DFT results

formula & case & functional & mean Cu bond length inside a domain [Å] & avg. Cu bond length, DW region [Å] & avg. Cu bond length, DW migration TS [Å] \\
\hline
180° ferroelectric domain wall lying in the (31-40) plane of wurtzite CuI & an IDB* with a kink every 3½ cells, whose step moves those kinks, at -3% biaxial strain across the polar axis & r2SCAN+rVV10 & 2.562 & 2.588 & 2.582 \\